Calculated properties

single W adatom at a densely packed step edge of V(110) / RPBE (remark: the adatom is metastable, as it's lower once it enters or rearranges the surface) / relative energy of the lower-edge step site (terrace = 0): -0.991 eV
H-capped 4H-SiC(11-20), neutral P atom on C's site, simulation cell of area 1.07 nm² / r²SCAN+rVV10 (remark: its k-points omit Γ, so the gap may be too wide) / highest occupied level of the slab (with P in the fifth atomic layer, relative to vacuum): -2.66 eV / lowest unoccupied level of the slab (with P in the fifth atomic layer, relative to vacuum): -2.09 eV / highest occupied level of the slab (with P in the top atomic layer, without that site's H, relative to vacuum): -5.60 eV / lowest unoccupied level of the slab (with P in the top atomic layer, without that site's H, relative to vacuum): -2.10 eV
anatase titania in No. 141, N(O), total magnetic moment 0 μB for q = +7 and 1 μB for q = +6 / HSE (remark: it has rearranged away from the named sites; the same atoms are lower as another defect; one charge is never the lowest (negative U); an unsure charge correction; one vibration describes it poorly; such values missed their lab check) / Huang–Rhys factor in charge state +7, starting from the geometry of charge state +6: 65 / 1D effective phonon energy ħΩ, charge +7, +7/+6 CCD: 27 meV / 1D effective phonon energy ħΩ, charge +6, +7/+6 CCD: 36 meV
zinc blende Si0.5Ge0.5 in No. 216, Hg(Si), an ordered alloy, charge -1, spin 1/2, about Cs symmetry, nucleus: Ge with 4 Si at 2.40 to 2.41 Å, 3.82 Å from the atom with the most spin, mean of 2 alike / r²SCAN on HSE06 geometries (remark: sensitive to the k-mesh) / Voronoi spin population of the atom: 0.032 electrons
bilayer of WSSe (S-W-Se from the bottom) over WSSe (Se-W-S from the bottom) along the sliding path from AbA BcB to AbA CaC, out-of-plane pressure of 1 GPa, stacking labeled bottom to top, anions in uppercase / rev-vdW-DF2 (remark: the same calculation in r2SCAN+rVV10 missed its lab check; sensitive to the choice of valence shells) / domain wall width w_shear (FK model): 3.44 nm
V_O defect in the interface region of a-La2O3 on a-HfO2, depth 5.7 Å from interface 1 into amorphous La2O3, site bonded to 4 La, EF at VBM(a-La2O3), relative to gas-phase O2 molecules / HISS (remark: one site in one model; the defect moves or rebonds away from this site; not converged with the cell's size; a lower structure may be missing; not checked against measurements) / E_form(q = +2): -2.82 eV
alpha-aluminum oxide in No. 167, Mg(Al)-Y(Al) complex, charge +2, spin 3/2, about C1 symmetry, nucleus: O with 3 Al at 1.89 to 2.14 Å, with the most spin / HSE / atomic p spin population ρp (PAW sphere): 0.597 electrons
amorphous oxide with a metal composition of In:Ga:Zn = 1:3:2, hydroxyl's O at interstitial H (charge +1) / r²SCAN with half a core hole (remark: such values missed their lab check; a learned potential made the glass; some sites include a lasting rearrangement of the glass) / O K-edge XAS centroid (528–548 eV, 1 eV broadening, calibrated to the measured ZnO peak), averaged over the 6 sites bonded to 1 In and 1 Ga: 540.20 eV / centroid of the O K-edge X-ray absorption spectrum between 528 and 548 eV, broadened by 1 eV, aligned to the experimental peak of ZnO and averaged over the 4 sites where O is coordinated by 1 In, 1 Ga and 1 Zn: 540.02 eV / O K-edge XAS centroid (528–548 eV, 1 eV broadening, calibrated to the measured ZnO peak), averaged over the 3 sites bonded to 1 In and 1 Zn: 539.90 eV / O K-edge XAS centroid (528–548 eV, 1 eV broadening, calibrated to the measured ZnO peak), averaged over the 5 sites bonded to 1 In and 2 Zn: 540.05 eV / ΔE_onset at the O K absorption edge (same atom, with defect minus without), mean over 35 sites: 2.01 eV / ΔE_onset (O K-edge XAS, same atom with defect minus without, min over 35 sites): 1.44 eV